Simulation summary

HSE06 on r2SCAN geometries run on non-crystalline In–Ga–Zn oxide with [In]:[Ga]:[Zn] = 10:1:1, O atom (bonded to 3 In; 3.37 Å from the defect) at interstitial H (charge -1; as a hydroxyl; nearest metals In at 2.4 Å, In at 2.7 Å, In at 2.8 Å, Ga at 2.9 Å and In at 3.4 Å) (remark: such values missed their lab check; a learned potential made the glass; the structure isn't a minimum in HSE06; it may ionize in a larger cell; metals trap two of the electrons, and in HSE06 such forms are almost never as stable as charge +1; includes a lasting rearrangement of the glass; the sign means little, as η is near 1) finished: ¹⁷O quadrupole coupling C_Q (eQV_zz/h) = 3.48 MHz
r2SCAN meta-GGA run on non-crystalline In–Ga–Zn oxide with [In]:[Ga]:[Zn] = 3:1:2, Zn atom (bonded to 3 O and 1 H; to 4 O without the defect; 1.87 Å from the defect) at an O vacancy with one H 2.8 Å away (charge -1; as H on metal; the missing O was bonded to 2 In, 1 Ga and 1 Zn; the metals nearest to the vacant site are In at 1.5 Å, In at 2.1 Å, Zn at 2.2 Å, Ga at 2.2 Å and Ga at 3.4 Å) (remark: such values missed their lab check; a learned potential made the glass; metals trap two of the electrons, and in HSE06 such forms are almost never as stable as charge +1) finished: ⁶⁷Zn C_Q = 35.2 MHz, EFG tensor asymmetry = 0.70
rev-vdW-DF2 run on Mo(NH)I₃* decomposition to MoNI₃* + H* over Mo/N-terminated β-Mo₂N(001) (remark: this method missed its lab check; the program warned about an electronic state; further bonds break past the saddle) finished: E_a from the adsorbed reactant = 1.02 eV
r2SCAN-D4/SMD//B3LYP-D4 with no outer waters run on aqueous conversion of [Zr(C2H3O2)(OH)(H2O)5]²⁺ (dodecahedral, singlet, ligand bound by 2 carboxyl O) to [Zr(C2H3O2)(OH)(H2O)4]²⁺ (pentagonal bipyramidal, singlet, ligand bound by 2 carboxyl O), balanced by liquid water; ligand, in any protonation state: acetate (remark: not checked against measurements) finished: standard free energy change ΔG° at 25 °C = 1.7 kJ mol⁻¹
r2SCAN molecular dynamics run on hydroxylated monoclinic HfO2(-111), with 2.3 terminal OH and 2.3 bridging OH per nm², after 3.1 exchanges per nm² of OH for Cl, one impact of a neutral 25 eV Ar atom, incident along the normal, aimed at a point 0.1 Å from the highest Hf atom, on a line that passes 1.87 Å from O at the top and 0.10 Å from Hf 1.0 Å below the top, slab at 0 K, depths below the host's highest atom, negative above it (remark: the total energy wasn't well conserved; one trajectory, not a mean) finished: slab kinetic energy at 1.2 fs = 0.00 eV, slab kinetic energy at 7.1 fs = 0.00 eV, slab kinetic energy at 13 fs = 0.00 eV, slab kinetic energy at 18.9 fs = 0.04 eV, slab kinetic energy at 25 fs = 0.31 eV, slab kinetic energy at 32.8 fs = 3.92 eV
harmonic transition-state theory on optB88-vdW//rev-vdW-DF2 run on the reaction CO* → C* + O* on Ni/Si-terminated NiSi(111) precovered with 8.6 CO per nm², 1.16 nm² cell (remark: the same calculation in rev-vdW-DF2 missed its lab check on clean surfaces' barriers; the barrier may be far too high, as the path may not begin at the reactant's lowest pose; the surface itself rearranges; the layer rearranges into a higher form than its reference, and a lower one may exist) finished: log10 of the reactive sticking coefficient at 300 °C, neglecting site blocking by the layer = -12.2
HSE06 hybrid DFT run on MgO, boron-sodium pair (B_Mg–Na_Mg), charge +1, spin 1/2, about C1 symmetry, nucleus: Mg with 6 O at 2.05 to 2.15 Å, 2.15 Å from the atom with the most spin finished: ²⁵Mg quadrupolar coupling constant C_Q = 4.26 MHz, asymmetry parameter of the electric-field-gradient (EFG) tensor = 0.21, site spin magnetisation (Voronoi-cell integration) = -0.004 electrons, atomic s spin population ρ_s (PAW sphere) = -0.001 electrons, p-orbital spin population in the atom's PAW sphere = -0.001 electrons
r2SCAN ΔSCF run on Si, sulfur-nickel pair (S_Si–Niᵢ), charge 0, atom: Si with 1 Ni at 2.29 Å, 3 Si at 2.35 to 2.40 Å and 1 S at 2.37 Å, 2.3 Å from the defect (remark: such values missed their lab check; one k-point can split like atoms by about 0.3 eV; the frozen core may make Si's shifts 10 to 20% too large) finished: ΔE_B(Si 2p) relative to the perfect crystal = 0.61 eV, Si 2p BE shift due to initial-state effects, relative to the perfect lattice = 0.68 eV, ΔE_B(Si 2p) due to final-state effects (vs. the pristine host) = -0.07 eV
r2SCAN meta-GGA run on C (space group Fd-3m), sodium at a substitutional site, total magnetic moment 2 μB for q = +1 and 3 μB for q = 0, metastable configuration at q = +1 (remark: may be a broken-symmetry spin state; this method missed its lab check) finished: donor level (+1/0) above E_v = 0.97 eV, donor level (+1/0) below E_c = 3.39 eV
DFT (PBEsol) run on Al₃Hf (space group I4/mmm), interstitial hafnium, D0_22 structure (remark: the same calculation in r2SCAN missed its lab check on diffusion in compounds; its lowest form is Hf on Al's site plus Al interstitial; a lower path may exist) finished: saddle-point energy relative to the unreconstructed defect, along c = 1.05 eV
a mean-field microkinetic model on RPBE//rev-vdW-DF2 (worse than guessing on published processes) run on ABC-type thermal ALD of Ni₂Al₃ (A = Ni(Me-amd)2, B = Al(CH₃)₂Cl, C = H₂) on Ni₂Al₃(10-11) with Al termination, doses: 10 Pa for 2 s then 100 Pa for 10 s then 100 Pa for 10 s, with 5 s purges, Me-amd: N,N'-dimethylacetamidinate (remark: this model missed its lab check; growth from the precursor alone may be false; the precursor already loosens a ligand as it lands; the model has no sink for the precursor's carbon, so any that stays limits growth; saturation is unsure, as dense layers rebuild the surface; no growth of Ni2Al3, with solid C favoured; that may be false, as this functional puts deposition too far uphill; not yet steady; a gap in growth may be false, as a full layer can jam in the model) finished: net growth per cycle (GPC) of Al at 200 °C = 0.0065 atoms/nm², net growth per cycle (GPC) of Ni at 200 °C = 0.00 atoms/nm²
optB88-vdW//rev-vdW-DF2 run on CH₃CH₂OH* → CH₃CH₂O* + H* on acac-precovered Rh(111) (1.9 acac/nm²), 1.57 nm² cell, acac: acetylacetonate (remark: the same calculation in rev-vdW-DF2 missed its lab check on clean surfaces' barriers; the barrier may be too high, as the path starts above the reactants' lowest state; any barrier to entering the layer is left out) finished: transition-state level on the energy profile, with the gas-phase reactant as zero = 0.02 eV